According to r2SCAN+D4, a neutral H self-interstitial in CuH4O4P2 in P2_1/c (44 atoms per supercell) has a net spin magnetic moment per cell of 3 μ_B and a maximum local spin moment of 0.704 μ_B.